1. monoclinic ZrO2, Nb–F complex (Nb_Zr–F_i), charge -2, spin 1, about C1 symmetry, nucleus: F with 3 Zr at 2.20 to 2.40 Å and 5 O at 2.30 to 2.53 Å, part of the defect, 3.28 Å from the atom with the most spin: r²SCAN on HSE06 geometries net spin on the atom (in its Voronoi cell) 0.007 electrons
2. rutile SnO2 (space group P4_2/mnm), Rh incorporated on the Sn sublattice (Rh_Sn), charge +1, spin 1, about D2h symmetry, nucleus: Sn with 6 O at 2.05 to 2.10 Å, 3.2 Å from the atom with the most spin, mean of 2 alike: PBEsol on HSE06 geometries net spin on the atom (in its Voronoi cell) -0.002 electrons
3. zinc-blende Si0.5Ge0.5 (space group F-43m), Ni incorporated on the Si sublattice (Ni_Si), an ordered alloy, charge +1, spin 1/2, about C3v symmetry, nucleus: Si with 4 Ge at 2.40 Å, 7.84 Å from the atom with the most spin, mean of 3 alike: PBEsol on HSE06 geometries (remark: sensitive to the k-mesh) net spin on the atom (in its Voronoi cell) 0.010 electrons
4. HfO2 (space group Pca2_1), N–Sc complex (N_O–Sc_Hf), charge +1, spin 1/2, on the O site with 3 Hf at a mean 2.10 Å, about C1 symmetry, nucleus: Sc with 6 O at 1.99 to 2.27 Å and 1 N at 2.08 Å, part of the defect, 2.08 Å from the atom with the most spin: DD-PBE0 on HSE06 geometries (remark: the electron may be partly the host's own) net spin on the atom (in its Voronoi cell) 0.002 electrons
5. sinoite (Si2N2O), Co incorporated on the Si sublattice (Co_Si), charge +1, spin 3, about C1 symmetry, nucleus: Si with 1 O at 1.63 Å and 3 N at 1.71 Å, 3.18 Å from the atom with the most spin: DD-PBE0 on HSE06 geometries net spin on the atom (in its Voronoi cell) 0.010 electrons
6. zircon (ZrSiO4), F–P complex (F_O–P_Si), charge -1, spin 1/2, about C1 symmetry, nucleus: Zr with 1 F at 2.10 Å and 7 O at 2.17 to 2.33 Å, 3.47 Å from the atom with the most spin: PBEsol on HSE06 geometries (remark: this charge is never the stable one) net spin on the atom (in its Voronoi cell) 0.240 electrons
7. 4H-SiC (space group P63mc), C on Si's site next to F on C's site, 4H polytype, charge +2, spin 1/2, on the hexagonal site of Si and the quasi-cubic site of C, about Cs symmetry, nucleus: C with 3 C at 1.56 to 1.57 Å, part of the defect and with the most spin: r²SCAN on HSE06 geometries net spin on the atom (in its Voronoi cell) 0.557 electrons
8. α-Al2O3 (space group R-3c), interstitial Ni, charge +2, spin 1, about S6 symmetry, nucleus: Al with 6 O at 1.81 to 2.08 Å, 2.83 Å from the atom with the most spin, mean of 6 alike: hybrid DFT (HSE06) net spin on the atom (in its Voronoi cell) -0.001 electrons
9. hexagonal La2O3 (space group P-3m1), Mn on La's site, charge -1, spin 5/2, about C3v symmetry, nucleus: Mn with 4 O at 2.08 to 2.15 Å, part of the defect and with the most spin: PBEsol on HSE06 geometries net spin on the atom (in its Voronoi cell) 4.481 electrons
10. ZB GaAs, Si–Zn complex (Si_As–Zn_Ga), charge -1, spin 1/2, about C3v symmetry, nucleus: Ga with 1 Si at 2.38 Å and 3 As at 2.46 to 2.49 Å, 2.38 Å from the atom with the most spin, mean of 3 alike: DD-PBE0 on HSE06 geometries net spin on the atom (in its Voronoi cell) 0.014 electrons
11. zinc-blende GaP, N–Si complex (N_P–Si_Ga), charge 0, spin 1/2, about Cs symmetry, nucleus: Si with 1 N at 1.83 Å and 3 P at 2.32 to 2.33 Å, part of the defect and with the most spin: PBEsol on HSE06 geometries (remark: probably depends on the cell's size) net spin on the atom (in its Voronoi cell) 0.096 electrons
12. C (space group Fd-3m), Cd on C's site, charge +1, spin 3/2, about Td symmetry, nucleus: C with 4 C at 1.52 to 1.55 Å, 2.27 Å from the atom with the most spin, mean of 12 alike: r²SCAN on HSE06 geometries net spin on the atom (in its Voronoi cell) 0.040 electrons